Calculated properties

At the DFT (PBEsol) level, an individual Ta atom on the (100) surface of Rh (remark: the same calculation in r2SCAN+rVV10 missed its lab check on metal adatoms; the adatom is metastable, as it's lower once it enters or rearranges the surface) shows an energy change on adsorbing an isolated atom on the surface (negative if bound) of -9.425 eV.
According to transition-state theory with Eckart tunneling on PW6B95-D3(BJ)//ωB97X-D3(BJ), the gas-phase reaction MoH2Cp2 + SiF(OH)(OSiH3)2 → MoH(OSiF(OSiH3)2)Cp2 + H2 (second reactant: a molecular model of a silanol beside a fluoride; surface modeled: silica) (remark: not checked against measurements) has a log10 k_HPL at 100 °C (k in cm³/molecule/s) of -35.2, a log10 k_HPL at 200 °C (k in cm³/molecule/s) of -31.2, a log10 k_HPL at 300 °C (k in cm³/molecule/s) of -28.5 and a log10 k_HPL at 400 °C (k in cm³/molecule/s) of -26.6.
According to RPBE on r2SCAN geometries, a cadmium dopant on a carbon site in CW [P-6m2] (remark: not checked against measurements) has a Cd impurity formation energy, referenced to bulk Cd and diamond of 11.07 eV.
According to r2SCAN ΔSCF on HSE06 geometries, an O atom (bonded to 1 Ga at 1.84 Å and 2 Zn at 1.89 to 1.92 Å; 2.7 Å from the defect's centre; 1.4 Å into the amorphous InGa3Zn2O8 from the interface) at a Ga vacancy with added H (charge -2; 1.6 Å into the amorphous InGa3Zn2O8 from the interface) in a stack of amorphous Al2O3 on amorphous InGa3Zn2O8 (remark: atoms' shifts narrowly missed their lab check; one small model of the interface; includes a wider rearrangement of the stack; atoms move off their sites) has an O 1s core-level shift relative to the same atom in the defect-free structure of -1.00 eV.
At the r2SCAN meta-GGA level, an extra Ti atom in amorphous Si4O5N2 (charge +1, mean over cells) (remark: a learned potential made the glass) shows an atoms-in-molecules charge of Ti in the pre-migration state of 1.90 e, a total magnetic moment in the initial state of migration of 1 μ_B, a distance from Ti to its nearest atom at the start of migration of 1.89 Å and an initial-state strain energy of the glass matrix for migration of 7.51 eV.
At the RPBE//rev-vdW-DF2 level, CH3OH* → CH3O* + H* on Mo(110) precovered with 12.5 CO/nm² (simulation cell of 1.12 nm² in the surface plane) (remark: the reactant is unbound in this method, so this means little) shows a transition-state energy relative to the adsorbed reactant of 0.75 eV.
According to DD-RSH-CAM, a palladium dopant on a scandium site in ordered Sc0.125Al0.875N [Cm] (ordered alloy) (remark: less sure for a partly filled d or f shell) has a (−/2−) CTL above the VBM of 4.26 eV, a (−/2−) CTL below the CBM of 1.74 eV, a (2−/3−) CTL above the VBM of 5.17 eV and a (2−/3−) CTL below the CBM of 0.83 eV.
At the RPBE//r2SCAN+rVV10 level, the ligand transfer O* + Hacnac → O-H* + acnac* (acnac = 4-iminopent-2-en-2-olate), which hands acnac to a top Si atom (originally bonded to 4 O) on a-SiO2, 1.4 free OH per square nanometre (lateral cell area of 1.45 nm²) (remark: not checked against measurements; another Si also takes a fifth neighbour, which the equation doesn't show; one patch of a glass that a learned potential made; the site is in a strained three-membered ring; the surface is metastable, as it has a lower form) shows a pre-reaction adsorption energy, negative for a bound state of -0.90 eV and an energy of reaction, separated reactants to product of 0.26 eV.
According to PBEsol ΔSCF on r2SCAN+rVV10 geometries, an I atom (bonded to 3 Pd of the surface; one of 2 alike) of reacted SiH2I2 (split into SiH (on Pd), H (on Pd) and 2 × I (on Pd)) on clean Pd(111) surface (adsorbate coverage of 0.95 per nm²) (remark: its lab check passed, but had no case like this; other products may be lower) has an I 3d5/2 BE (vs. E_F, one-point calibration to experiment) of 619.34 eV.
According to HSE06 ΔSCF on r2SCAN+rVV10 geometries, a C atom (in a molecule with no bond to the surface; bonded to 2 H and 2 C) of intact adsorbed (2,4-dimethylpentadienyl)(ethylcyclopentadienyl)ruthenium on a-Al2O3 functionalized with OH at 7.2 groups/nm² (adsorbate coverage of 0.90 per nm²) (remark: its lab check passed, but had no case like this; one small patch, and a learned potential made the glass; the surface is metastable, as it has a lower form) has a binding energy E_b of the carbon 1s level with respect to the vacuum level of the surface without adsorbates (calibrated to one measured line) of 289.99 eV.
According to r2SCAN on HSE06 geometries, Be on C's site in 4H-SiC [P63mc] (4H polytype, charge -1, spin 1/2, on the quasi-cubic site of C, about Cs symmetry, nucleus: C with 4 Si at 1.86 to 1.90 Å, 3.19 Å from the atom with the most spin, mean of 2 alike) (remark: in a test radical the isotropic part was over 25% off the all-electron value) has a ¹³C isotropic hyperfine parameter a_iso of 4.28 MHz and a b(¹³C) (where A∥ = a + 2b) of 1.88 MHz.
According to r2SCAN+rVV10, a bilayer of GaSe-type Ga2SSe (S-Ga-Ga-Se from the bottom) on ZrS2 with its upper layer shifted 7/12 of the cell's long diagonal from AbC CaaC stacking (stacking written bottom first, anion sites capitalized, strained to a common cell, AbC AbbA stacking sits at 1/3) (remark: not checked against measurements) has an energy relative to AbC AbbA stacking of 17.95 meV per unit cell, a d_int (distance between the layers' facing atomic planes) of 3.195 Å and a potential step ΔV (upper minus lower vacuum) of 251.2 mV.
At the transition-state theory on r2SCAN+rVV10 level, the reaction Zr-O + NH3 → Zr-NH2 + H-O of one molecule with one Zr-O bond in ZrSiO4 glass (for one 2.24 Å Zr–O linkage taken as typical, its attacked Zr having 6 bonds to O and its outgoing O having 1 to Si and 2 to Zr, at 106° and 129° to the linkage) (remark: not checked against measurements; a learned potential made the glass; other bonds change too; the search is unsure in glasses with a metal; includes the molecule's move from another atom, where it may react more easily; the attacked bond doesn't fully break; no tunnelling or back reaction) shows a log10 of the reaction rate constant k in s⁻¹ at 400 °C, starting from the molecular precursor state beside the bond of -14.5 and a log10 of the reaction rate constant k in s⁻¹ at 900 °C, starting from the molecular precursor state beside the bond of -3.3.
At the HSE06 ΔSCF on r2SCAN geometries level, an yttrium–vacancy defect pair (Y_Ge–Va_O) in alpha-quartz GeO2 [P3121] (charge +1, atom: O with 1 Ge at 1.71 Å and 1 Y at 2.07 Å, 2.1 Å from the defect) (remark: such values missed their lab check) shows a ΔE_B(O 1s) relative to the perfect crystal of -1.15 eV.
According to HSE06 ΔSCF on r2SCAN geometries, a Ga atom (neighbours O at 1.80, 1.86 and 1.91 Å; H at 1.66 Å; nearest metal Ga at 2.95 Å; 1.6 Å from the defect) at an O vacancy holding one H (charge +1; as H on metal; the missing O was bonded to 3 Ga; nearest metals Ga at 1.6 Å, Ga at 1.9 Å, Ga at 3.0 Å, Ga at 3.2 Å and Ga at 3.6 Å) in a-Ga-Zn-O (cation ratio Ga:Zn = 5:1) (remark: not checked against measurements; a learned potential made the glass; includes a lasting rearrangement of the glass; without the cell's charged background, about 0.2 eV higher per unit of positive charge) has a Ga 2p chemical shift in binding energy, referenced to the average of all Ga sites in the defect-free film of 0.59 eV.
At the HSE06 on r2SCAN geometries level, a Ga atom (bonded to 4 O; 3.52 Å from the defect) at an O vacancy (charge +2; the missing O was bonded to 1 In and 2 Ga; nearest metals In at 2.0 Å, Ga at 2.3 Å, Ga at 2.5 Å, Ga at 3.5 Å and Ga at 3.7 Å) in amorphous In-Ga-Zn-O (In:Ga:Zn = 2:3:1) (remark: such values missed their lab check; a learned potential made the glass; includes a lasting rearrangement of the glass) shows a NQCC C_Q for Ga-71 of -9.1 MHz.